Calculations on cyclo[CCCH(O)CHCHCH]_ad + O_ad → cyclo[CCCCH(O)CHCH]_ad + OH_ad on the (321) surface of Mo with rev-vdW-DF2 (remark: not checked against measurements) yield a reaction energy for separately adsorbed reactants and products of 0.78 eV.
With r2SCAN+rVV10//rev-vdW-DF2, we obtain for *CHCHC + *O → *CCHC + *OH on Ru(0001) (remark: not checked against measurements) a reaction energy for separately adsorbed reactants and products of 0.87 eV.
With r2SCAN+rVV10//rev-vdW-DF2, we obtain for CCN* dissociation into CN* and C* on the Si-terminated NbSi2(10-12) surface (remark: not checked against measurements; the surface itself rearranges) a reaction energy for separately adsorbed reactants and products of 0.76 eV.
Calculations on the reaction GeH4 → GeH3* + H* (opening one of the surface's Si-Si bonds) on Si(110) at 1 ML H coverage (one H on every top-layer Si) (1.25 nm² periodic slab model) with r2SCAN+rVV10 (remark: not checked against measurements) yield a ΔE_rxn (separated reactants → adsorbed products) of 0.76 eV.
With rev-vdW-DF2 on r2SCAN+rVV10 geometries, we obtain for the reaction B-N + NH3 → B-NH2 + H-N of one molecule with one B-N bond in SiBCN glass (H atomic fraction 8%, model stoichiometry Si28B24N54C8H10) (at one reaction site screened for a low transition-state energy, with a 1.48 Å bond, first shell of attacked B: 2 N and 1 C, of leaving N: 2 B and 1 Si at 102° and 112° from that bond) (remark: the same calculation in r2SCAN+rVV10 missed its lab check on reaction energies; the glass is a bond-switching model; other bonds change too; this glass's gap and easiest reactions may be those of defects; the molecule falls apart with next to no barrier) an overall reaction energy from the free gas molecule and guest-free glass to the product (negative if downhill) of -1.15 eV.
Calculations on the reaction Mo(cht)(CO)3 → Mo(cht)(CO)2* + CO (Mo(cht)(CO)3 = tricarbonyl(cycloheptatriene)molybdenum) at a full inhibitor layer of acetic acid (bound by AcOH + OH* → C2H3O2* + H2O; 3.4 per nm²) on amorphous SiO2 with 4.1×10¹⁴ OH/cm² (1.45 nm² periodic slab model) with ωB97M-V//r2SCAN+rVV10 (remark: not checked against measurements; a spectator ligand has slipped on or left its metal; one patch of a glass that a learned potential made; the slab has a lower form) yield a ΔE_rxn (separated reactants → adsorbed products) of 1.31 eV.
With RPBE//r2SCAN+rVV10, we obtain for the ligand transfer F* + AlCl(CH3)2 → CH3* + AlFCl(CH3), which hands CH3 to a top Hf atom (originally bonded to 5 F and 3 O; already with 1 CH3 in place of as many F) on m-HfO2(-111) fluorinated to 18.3 F per nm² (in-plane supercell area: 1.31 nm2) (remark: not checked against measurements; a surface atom is also pulled from its site; the starting surface has a lower form; the surface is metastable, as it has a lower form) an energy of reaction from the isolated reactants to the adsorbed products, without desorption of -1.01 eV.
With r2SCAN+rVV10, we obtain for the etch step (*Ge)2(*GeH)SiH + H(g) → (*Ge)2SiH2 + *GeH• (H• breaking the Si-Ge dimer bond, from the Si side) on Si0.5Ge0.5(100)-(2×1), with one H on each dimer atom (initial Si site coordination: 1 H at 1.49 Å + 3 Ge at 2.38/2.39/2.44 Å, A_cell = 1.22 nm²) (remark: not checked against measurements; one random arrangement of the alloy) a reaction energy from the separated reactants to the product of -1.45 eV.